Simulation summary

Compound & Space group & Case & Method & Remark & Result \\
\hline
CuPt$_{7}$ & Fm$\bar{3}$m, No. 225 & copper-site bismuth (BiCu), 1 in 4 & r2SCAN & - & lattice constant a 7.870 Å; mean distance from the doped site to its 12 nearest neighbours 2.871 Å; change in volume per atom 2.504 % \\
BPd$_{6}$Y$_{2}$ & R$\bar{3}$m, No. 166 & (0001) surface, 9.3 Å film & r2SCAN & - & work function 4.36 eV \\
CuPS & Pnma, No. 62 & neutral copper self-interstitial (Cu$_\text{i}$), 24-atom cell, from the pure elements & PET-OMat-S (machine-learned potential) & - & defect formation energy 1.57 eV \\
Ba3GeO & Pnma & (001) surface, 7.4 Å film & PBEsol & - & ionization energy 1.87 eV \\
SrMg4Zn & Pmma & neutral Sr vacancy, 48-atom cell & BEEF-vdW & - & density of states within about 0.4 eV of the Fermi level 0.499 states/eV per atom \\
Mg4Si3GeP2As6 & P1 & - & PET-OMAD-S (machine-learned potential) & - & energy of formation -0.30 eV/atom \\
SnGe5 & P63mc & Bi substituting for Ge (site 4 of 5), 1 in 40 & PBEsol & doubtful & substitution energy 0.77 eV \\
Cu$_{2}$Ti & Fd$\bar{3}$m, No. 227 & - & v2-sregTM & - & density of states within about 0.4 eV of the Fermi level 1.055 states/eV per atom; spin polarisation near the Fermi level 31.58 %; largest spin moment on one atom 1.095 μB \\
Ca$_{3}$Cu$_{7}$Zn$_{2}$ & C2/m, No. 12 & neutral copper vacancy (VCu) (7-fold site), 36-atom cell, from the pure elements & HSE06 & doubtful: it includes the strain energy of another functional's geometry & defect formation energy 0.81 eV \\
Au$_{2}$RhY & I$\bar{4}$m2, No. 119 & - & PBEsol & - & elastic constant C13 122.3 GPa; elastic constant C33 205.0 GPa; elastic constant C44 68.32 GPa; Poisson's ratio (Hill average) 0.334; longitudinal speed of sound in a polycrystal 4.029 km/s; transverse speed of sound in a polycrystal 2.014 km/s \\
Cu$_{3}$Si$_{2}$Sr & P6$_{3}$/mmc, No. 194 & (10$\bar{1}$0) surface, 7.0 Å film & r2SCAN & - & mean distance to the nearest neighbour 2.465 Å; distance between the film's outermost nuclei 6.118 Å; shortest distance between two atoms 2.233 Å \\
Fe$_{3}$O$_{3}$Se$_{2}$Sr$_{2}$ & Pbam, No. 55 & selenium-site antimony (SbSe), 1 in 8 & r2SCAN+rVV10 & - & density of states within about 0.4 eV of the Fermi level 0.255 states/eV per atom; spin polarisation near the Fermi level -55.31 %; net spin moment of the cell 47.93 μB; largest spin moment on one atom 3.497 μB \\